Simulation summary

Q: What does r2SCAN ΔSCF on r2SCAN+rVV10 geometries give for an O atom (bonded to Mo) of intact adsorbed MoO2Cl2 on hydroxylated (0001) surface of hexagonal La2O3 with 10.0 OH groups per nm² (adsorption density 0.83 nm⁻²) (remark: not checked against measurements; one of several forms of this termination; the surface is metastable, as it has a lower form; partly dissociated, with a bond stretched by over 18%; a bond of the surface opens)?
A: The initial-state part of the O 1s shift (relative to O bonded to Mo in gaseous MoO2Cl2) is -2.60 eV.

Task: estimate the r2SCAN ΔSCF on r2SCAN+rVV10 geometries result for an O atom (in CH5O3Si; bonded to H and O; accepting an H bond from O, donating an H bond to O) of the adsorbed product of the step O-SiH2Me* + O3 → O-SiHMe(OOOH)* (earlier: SiH3Me binds at O-H and loses H as H2) on SiO2(101) (α-cristobalite, single SiOH: 4.9 nm⁻²) (adsorption density 0.61 nm⁻²) (remark: not checked against measurements; the product may have lower forms).
Answer: initial-state part of the O 1s shift (relative to O bonded to O in gaseous O3) -1.04 eV